Calculated properties

[RPBE] TbPtAs [P63/mmc], (10-14) surface: E_ads(H) from RPBE = -0.52 eV, E_ads(O) from RPBE = -1.32 eV, RPBE adsorption energy of H relative to that of O = 0.81 eV
[RPBE] Zr4BeN2 [Cmcm], (130) face: E_ads(H) from RPBE = -1.241 eV
[RPBE] epsilon-Cu15Si4, (111) face: E_ads(H) from RPBE = -0.322 eV
[RPBE] TmPd2Si [Pnma], (101) face: E_ads(H) from RPBE = -0.40 eV
[RPBE] PrAgGe [P63mc], (10-12) face: E_ads(H) from RPBE = -0.68 eV, adsorption energy of CO calculated with the RPBE functional = -0.82 eV, ΔE(*H) − ΔE(*CO) (GGA-RPBE) = 0.14 eV
[RPBE] Pt3B [P6/mmm], (11-20) face: E_ads(H) from RPBE = -0.27 eV
[RPBE] DyPd7Au4 [P4/mmm], (113) face: E_ads(H) from RPBE = -0.61 eV
[RPBE] Zr15N16 [P-1]: E_ads(H) from RPBE = -0.03 eV
[RPBE] Fe2Co5Ni5 [C2/m], (311) surface, slab: large: E_ads(H) from RPBE = -0.42 eV, E_ads(O) from RPBE = -0.10 eV, RPBE adsorption energy of H relative to that of O = -0.31 eV
[RPBE] Nb3Mo [P4/mmm], slab: large: E_ads(H) from RPBE = -0.79 eV, E_ads(S) from RPBE = -2.97 eV, RPBE adsorption energy of H relative to that of S = 2.19 eV
[RPBE] Mn12Ge4N3 [P4/m], (001) face: E_ads(H) from RPBE = -0.29 eV, RPBE adsorption energy of H relative to that of N = 0.05 eV
[RPBE] TbPt4Ag [F-43m]: E_ads(H) from RPBE = -0.47 eV, E_ads(S) from RPBE = -1.474 eV, RPBE adsorption energy of H relative to that of S = 1.00 eV